We ran RPBE on O diffusion along the Σ3 (111)[1-10] symmetric tilt grain boundary in bcc W (remark: the same calculation in r2SCAN missed its lab check) and found that its substitutional O energy relative to the most stable O site there is 1.28 eV and its energy of the O interstitial relative to the lowest-energy O configuration there is 0.00 eV.

When Mg_3 cluster on the clean ZrN(100) surface (most favorable adsorption geometry found, cluster unreacted with the surface) is calculated with RPBE (remark: the same calculation in r2SCAN+rVV10 missed its lab check), the E_b/n relative to isolated adatoms (positive = attractive) is 0.29 eV, the ΔE for detaching one adatom to infinite separation on the surface is 0.45 eV, the energy per metal atom referenced to the bulk phase of the metal is 0.44 eV and the per-atom atomisation energy of the adsorbed cluster into gas-phase atoms, leaving the clean slab is 0.89 eV.

When the square-microfaceted, densely packed step (type A) on the (111) surface, terminated by Ti atoms, of titanium nitride (TiN) (Fm-3m) (step one layer high on vicinal (223) (terraces 12.0 Å), unreconstructed, termination second lowest in PBEsol energy at midway chemical potentials, lowest-coordinated atom Ti with 3 neighbours, 0.33 more N atoms per period than bulk and terraces) is calculated with PBEsol (remark: such dipoles came out smaller than the few measured ones), the step-edge dipole p_step per unit cell along the step (positive if the work function drops) is 0.458 D.

We ran r²SCAN+rVV10//rev-vdW-DF2 on the cyclopentadienyl complex [HfCp(N(CH3)2)3] on the (Hf,N)-terminated HfN(100) facet (remark: the same calculation in rev-vdW-DF2 missed its lab check; some starts fell apart, so it may be short-lived) and found that its E_form vs. Hf(N(CH3)2)3Cp(g) is -2.99 eV and its E_f (vs. Hf(s), CH4(g), NH3(g), H2(g)) is 7.38 eV.